{"compound": "hexagonal lanthana", "system": "Si_La-Vac_La, charge -1, spin 1/2, about C1 symmetry, nucleus: La with 7 O at 2.35 to 2.67 Å, 2.49 Å from the atom with the most spin, mean of 2 alike", "method": "PBEsol on HSE06 geometries", "remark": "this charge is never the stable one; the isotropic part lacks core polarization", "isotropic ¹³⁹La hyperfine coupling a [MHz]": -26.1, "axial ¹³⁹La hyperfine coupling b (A∥ = a + 2b) [MHz]": 2.26}